Ca3Mg4 (space group P63/m), neutral Ca interstitial, 28-atom cell by MS0 → density of states within about 0.4 eV of the Fermi level 0.690 states/eV per atom
Zn<sub>5</sub>Au<sub>2</sub>Ir (space group #12), neutral missing Zn atom (next to 4 Ir and 8 Zn), 32-atom host supercell by HSE06 hybrid DFT → density of states within about 0.4 eV of the Fermi level 0.221 states/eV per atom
NbTlOF<sub>4</sub> (space group #5), (100) surface plane, 13.9 Å thick by r2SCAN meta-GGA → surface energy 0.1 J/m²
Pd<sub>2</sub>PuSi<sub>2</sub> (space group #139), (100) surface plane, 6.1 Å thick by PBEsol+SOC (remark: not the ground state) → work function 4.1 eV
ScTi2Sb (space group Cmcm), (001) surface, 8.0 Å film by GGA-PBEsol → density of states within about 0.2 eV of the Fermi level 1.387 states/eV per atom
ReTaSi (space group #157), substitutional Nb on the Ta site, 1/9 substitution by TM → density of states within about 0.4 eV of the Fermi level 0.548 states/eV per atom
Sr6LiMgPd6 (space group C2/m) by HSE06 hybrid DFT → theoretical band gap 0.0 eV
TiCsSe<sub>2</sub> (space group #15) by GGA-PBEsol → net magnetic moment 0.2 μB per atom
Zn<sub>4</sub>HgSTe<sub>4</sub> (space group #160), (11-20) surface plane, 8.5 Å thick by DFT-LDA → ionization potential 5.5 eV
stannite Cu2HgSiTe4 (space group I-42m), Au substituting for Cu, 1 in 8 by AM05 (remark: doubtful: it includes the strain energy of another functional's geometry) → substitution energy 0.2 eV
2H-silicon carbide, substitutional Ir on the Si site, 4.17% Ir doping by r2SCAN meta-GGA → net spin moment of the cell 1 μB, largest spin moment on one atom 0.275 μB
Mo<sub>2</sub>Hf<sub>2</sub>C<sub>3</sub> (space group #12), (001) surface plane, 5.2 Å thick by GGA-PBEsol → surface energy 2.6 J/m²
SnGe<sub>2</sub> (space group #8), substitutional Sb on the Ge site (site 6 of 8), 1/24 substitution by BLYP (remark: doubtful: it includes the strain energy of another functional's geometry) → substitution energy 0.3 eV
RuPuB<sub>4</sub> (space group #65), substitutional W on the Pu site, 1/4 substitution by HISS (remark: not the ground state) → density of states within about 0.4 eV of the Fermi level 0.171 states/eV per atom, spin polarisation near the Fermi level -13.52 %, net spin moment of the cell 13.42 μB, largest spin moment on one atom 4.386 μB
MgCu2-type Ni<sub>2</sub>Yb, neutral antisite Ni on the Yb sublattice, 24-atom host supercell by GGA-PBEsol (remark: doubtful) → density of states within about 0.4 eV of the Fermi level 4.611 states/eV per atom, net spin moment of the cell 1.77 μB
Cd2HgSeTe2 (space group P3m1), neutral Hg vacancy (site 1 of 2), 36-atom cell by r2SCAN+D3(BJ) (remark: doubtful) → net spin moment of the cell 0.290 μB, largest spin moment on one atom 0.060 μB
Ta5VFeIr (space group Pmm2) by r2SCAN meta-GGA → volume 16 Å³ per atom
In<sub>5</sub>Ag<sub>2</sub>Sr (space group #71), (100) surface plane, 11.0 Å thick by r2SCAN meta-GGA → density of states within about 0.2 eV of the Fermi level 0.473 states/eV per atom
ThFe4P12 (space group Im-3) by r2SCANh → theoretical widest gap near the Fermi level 1.170 eV, theoretical gap between filled and empty levels 1.170 eV
YNi2Ge (space group P63/mmc), (10-10) surface, 3.5 Å film by HSE06 hybrid DFT → density of states within about 0.2 eV of the Fermi level 0.565 states/eV per atom
Be2MgZnGe4N8 (space group Pm) by SevenNet-0 (machine-learned potential) → transverse speed of sound in a polycrystal 4.344 km/s, elastic Debye temperature 654.0 K
AgPt<sub>5</sub>Ca<sub>6</sub>, (010) slab, ~7 Å thick ({110} of the parent cubic lattice), outermost Ca replaced by Mg by HSE06 hybrid DFT (remark: doubtful) → work function 4.2 eV
Co<sub>4</sub>SrO<sub>8</sub> (space group #166), neutral missing Co atom (site 2 of 2), 26-atom host supercell by HSEsol → net spin moment of the cell 7 μB, largest spin moment on one atom 0.980 μB
tricalcium tungstate (Ca<sub>3</sub>WO<sub>6</sub>) (space group #148), substitutional Ta on the W site (site 1 of 2), 1/4 substitution by r2SCAN+D3(BJ) → net spin moment of the cell 0.998 μB, largest spin moment on one atom 0.104 μB
titanium(IV) sulfide (TiS<sub>2</sub>) (space group #141), substitutional Re on the Ti site, 1/8 substitution by PBEsol+SOC (remark: doubtful: the moment doesn't fit the electron count, so bands are partly filled on this k-mesh) → net spin moment of the cell 0.845 μB, largest spin moment on one atom 0.462 μB, largest orbital moment on one atom, in size 0.074 μB
Sn<sub>2</sub>Ti<sub>2</sub>TaSe<sub>10</sub> (space group #12), atomically thin sheet, 1-layer by r2SCAN+D3(BJ) → formation energy -0.8 eV per atom
Co<sub>2</sub>Fe<sub>3</sub>Mn<sub>2</sub>, (110) slab, thickness ≈ 11 Å, indices referred to the ordered cell, Ni substituted for the outermost Co by HSE06 hybrid DFT (remark: doubtful) → work function 4.2 eV
ordered PtS<sub>0.75</sub>Te<sub>1.25</sub> (space group #156), substitutional I on the Te site (site 2 of 5), 1/20 substitution by rVV10 → substitution energy 0.4 eV
Zn<sub>2</sub>Fe<sub>2</sub>OTe<sub>3</sub> (space group #17), neutral missing Fe atom, 32-atom host supercell by BEEF-vdW → density of states within about 0.4 eV of the Fermi level 0.623 states/eV per atom, spin polarisation near the Fermi level -8.76 %, net spin moment of the cell 2.616 μB, largest spin moment on one atom 2.698 μB
Al<sub>3</sub>Ir<sub>2</sub>Ca<sub>2</sub> (space group #12), (001) surface plane, 12.8 Å thick by r2SCAN meta-GGA → mean distance to the nearest neighbour 2.603 Å, distance between the film's outermost nuclei 11.67 Å, shortest distance between two atoms 2.410 Å
perovskite GaYO<sub>3</sub> by HSE06 hybrid DFT → volume 11 Å³ per atom
Co<sub>3</sub>Nb, (0001) slab, thickness: approx. 14 Å by r2SCAN meta-GGA → density of states within about 0.2 eV of the Fermi level 0.469 states/eV per atom, spin polarisation near the Fermi level -48.42 %, largest spin moment on one atom 1.441 μB